[GGA-PBEsol] monoclinic Pb4CdS2Se3 [Cm]: V/N = 26.0 Å^3/atom
[HSE06] tetragonal CdGa2GeN4 [I-42m]: V/N = 12.2 Å^3/atom
[GGA-PBEsol] hexagonal HfAuAl [P-6m2]: V/N = 17.6 Å^3/atom
[PET-MAD-S 1.6 (machine-learned potential)] tetragonal Sc3Ru2Al [P4/mmm]: V/N = 17.4 Å^3/atom
[GGA-PBEsol] monoclinic Cd3BeS2Te2 [Pm]: V/N = 26.2 Å^3/atom
[HSE06] tetragonal RaFAt [P4/nmm]: V/N = 33.4 Å^3/atom
[PET-MAD-S 1.6 (machine-learned potential)] orthorhombic ordered Cs0.75Na0.25Te [Immm]: V/N = 49.7 Å^3/atom
[PET-MAD-S 1.6 (machine-learned potential)] tetragonal Hf2RuZn [P4/mmm]: V/N = 17.4 Å^3/atom